DFT results

tetragonal Ni3Ga in I4/mmm, +1.5% [110] uniaxial strain by r2SCAN meta-GGA (remark: doubtful: the average over energy may be far from the value at the Fermi level itself, and can even change the other way) → D(E) averaged from about 0.2 eV below to about 0.2 eV above EF 1.265 states/eV per atom
TaSn3Se8 in P3m1 by r2SCAN+rVV10 → E_form -0.52 eV per atom
NbPd6Cu in Amm2 by DFT (PBEsol) → cell volume per atom 14.4 Å³/atom
cubic Ba2MnNbO6 in Fm-3m, nonmagnetic calculation by r2SCAN meta-GGA → cell volume per atom 12.7 Å³/atom